Calculated properties

Crystal & Space group & Case & Functional & Remark & Result \\
\hline
amorphous indium gallium zinc oxide with an atomic ratio of In:Ga:Zn = 2:1:1 & - & O atom (neighbours Ga at 1.89 Å (which has 4 O), In at 2.11 Å (6 O), Zn at 2.14 Å (4 O), In at 2.25 Å (6 O); 3.95 Å from the defect) at an O vacancy (charge +2; the missing O was bonded to 2 In, 1 Ga and 1 Zn; nearest metals Zn at 2.2 Å, Ga at 2.4 Å, In at 2.4 Å, In at 2.6 Å and Zn at 3.5 Å) & LAK with a full core hole on r²SCAN geometries & such values missed their lab check; a learned potential made the glass & shift of the onset of the O K-edge absorption (relative to the same atom without the defect) 0.20 eV; shift of the centroid of the O K-edge absorption (relative to the same atom without the defect) 0.04 eV \\
reaction Rh(C2H4)2Cp(g) + Al(CH3)3(g) + 20/17 H2(g) → RhAl(s) + 19/17 CpH(g) + 2 C2H4(g) + 41/17 CH4(g) & - & - & CCSD(T) with measured sublimation enthalpies and rev-vdW-DF2's formation energy of the solid & - & reaction enthalpy at 298 K -3.06 eV \\
argon–krypton neutral-atom pair in isolation & - & lowest electronic state found, relative to the separate atoms & scalar-relativistic LDA & the same calculation in r2SCAN missed its lab check on noble gases' repulsion below 80 eV & interaction energy (1.8 Å apart) 10.31 eV; interaction energy (2 Å apart) 5.418 eV; interaction energy (2.2 Å apart) 2.731 eV; interaction energy (2.4 Å apart) 1.306 eV; interaction energy (2.6 Å apart) 0.578 eV; interaction energy (2.8 Å apart) 0.223 eV \\
parallel bilayer of PtSe2 midway between AbC AbC and AbC BcA stacking & - & sites lettered from the bottom, anions in capitals & r²SCAN+rVV10 & not checked against measurements & energy relative to AbC AbC stacking 31.40 meV per unit cell; interlayer spacing between the facing atomic planes 3.175 Å \\
a rearranged form of bare β-Si3N4(0001), after replacing 1.3 N per nm² by 3 Cl each & - & 1.50 nm² cell & r²SCAN+rVV10 & a rebuilt layer, which a real surface needn't reach & highest occupied level of the slab's upper half (relative to vacuum) -6.82 eV; lowest unoccupied level of the slab's upper half (relative to vacuum) -3.45 eV \\
oxygen–silicon neutral-atom pair in isolation & - & lowest electronic state found, spin-unrestricted & scalar-relativistic r²SCAN & - & expectation value of S² (0.35 Å apart) 2.01; expectation value of S² (0.4 Å apart) 2.01; expectation value of S² (0.45 Å apart) 2.01; expectation value of S² (0.5 Å apart) 2.01; expectation value of S² (0.6 Å apart) 2.01; expectation value of S² (0.7 Å apart) 2.02 \\
rhombohedral Ta6Zn7 & R-3m, No. 166 & r2SCAN structure & r²SCAN + Boltzmann transport with a constant mean free path & this method missed its lab check & ordinary weak-field Hall coefficient at 295 K (negative if electron-like) (field along a) 0.145 ×10⁻¹⁰ m³/C; ordinary weak-field Hall coefficient at 295 K (negative if electron-like) (field along c) -30.4 ×10⁻¹⁰ m³/C; ordinary weak-field Hall coefficient at 295 K (negative if electron-like) (averaged over directions) -10.0 ×10⁻¹⁰ m³/C \\
cubic Ge & Fd-3m, No. 227 & shear displacement of 1/6[11-2] across the (111) slip plane, in the glide set, under 3% tensile strain along the plane's normal, counting the work against that constant stress & HSE06 on r²SCAN geometries & not checked against measurements; the cell has little or no gap & unstable stacking fault energy (relaxed only along the normal) 1567 mJ/m²; fault energy after the whole slip (relaxed only along the normal) 49.7 mJ/m² \\
reaction Ti(CH3CH(CH3)O)3(NH)* → Ti(CH3CH(CH3)O)3* + NH* on N/Ti-terminated TiN(100) & - & - & harmonic transition-state theory on rev-vdW-DF2 & this method missed its lab check on barriers & log10 of the forward rate constant in s⁻¹ (200 °C) -10.7; log10 of the forward rate constant in s⁻¹ (300 °C) -6.5; log10 of the forward rate constant in s⁻¹ (400 °C) -3.5; log10 of the backward rate constant in s⁻¹ (300 °C, per site at unit coverages) 7.7 \\
amorphous InGaZnO4 of low density (5.53 g/cm³) & - & Ga atom (neighbours O at 1.86, 1.94, 2.02 and 2.07 Å; H at 1.61 Å; nearest metal Ga at 2.76 Å; 1.61 Å from the defect) at interstitial H (charge -1; as H on metal; nearest metals Ga at 1.6 Å, Zn at 1.7 Å, Ga at 3.1 Å, Ga at 3.1 Å and Ga at 3.1 Å) & r²SCAN ΔSCF & not checked against measurements; a learned potential made the glass; usually not the lowest form at this charge; without the cell's charged background, about 0.2 eV higher per unit of positive charge & core-level Ga 2p binding-energy shift (relative to its element's mean in the defect-free film) -0.17 eV \\
the reaction SiH3Cl* → SiH3* + Cl* on Ni/Si-terminated NiSi(111) & - & - & harmonic transition-state theory on r²SCAN+rVV10//rev-vdW-DF2 & the same calculation in rev-vdW-DF2 missed its lab check on barriers; a lower path, on which other bonds change too, may exist & log10 of the forward rate constant in s⁻¹ (200 °C) 7.2; log10 of the forward rate constant in s⁻¹ (300 °C) 8.0; log10 of the forward rate constant in s⁻¹ (400 °C) 8.6; log10 of the backward rate constant in s⁻¹ (300 °C, per site at unit coverages) -4.8; log10 of the reaction probability per collision from the gas (300 °C) -3.9 \\
the gas-phase dissociation tmeda⁺ → CH3NCH2CH2N(CH3)2⁺ (rearranged) + CH3 & - & parent molecule: tetramethylethylenediamine & ωB97M-V//ωB97X-D3(BJ) & not checked against measurements & dissociation energy at 0 K 0.87 eV \\